Simulation summary

We ran r2SCAN with half a core hole on the mean spectrum of 8 random O atoms in amorphous ternary oxide containing gallium and zinc in a mole ratio of 5 to 1 (melt-quench model no. 4, without defects, 1 eV smearing, energy calibration from the experimental ZnO peak position) (remark: such values missed their lab check; a learned potential made the glass) and found that its onset of the O K-edge absorption (where the cross-section reaches 0.25 Mb) is 532.84 eV, its centroid of the O K-edge absorption (over 528 to 548 eV) is 539.32 eV and its peak energy of the O K-edge absorption (the only peak) is 536.3 eV. We ran r2SCAN with half a core hole on an O atom (neighbours Ga at 1.89 Å (which has 4 O), Ga at 1.92 Å (4 O), Ga at 1.94 Å (4 O)) in amorphous In-Ga oxide (In:Ga = 1:5) (defect-free, quenched sample 4, 1 eV broadening, energy scale calibrated to ZnO's measured peak) (remark: such values missed their lab check; a learned potential made the glass) and found that its onset of the O K-edge absorption (where the cross-section reaches 0.25 Mb) is 533.25 eV, its centroid of the O K-edge absorption (over 528 to 548 eV) is 539.17 eV, its peak energy of the O K-edge absorption (1st of 2 peaks) is 536.1 eV and its peak energy of the O K-edge absorption (2nd of 2 peaks) is 539.0 eV.